compound & space group & system & theory & nearest-neighbour Ta–P distance, charge state +2 [Å] & off-center displacement of Ta (charge state +2) [Å] & nearest-neighbour Ta–P distance, charge state +1 [Å] & off-center displacement of Ta (charge state +1) [Å] & nearest-neighbour Ta–P distance, charge state 0 [Å] & off-center displacement of Ta (charge state 0) [Å] \\
\hline
indium aluminum phosphide (InAlP$_2$) & P$\bar{4}$m2, #115 & indium-site tantalum & DD-RSH-CAM & 2.40 & 0.02 & 2.42 & 0.01 & 2.45 & 0.01 \\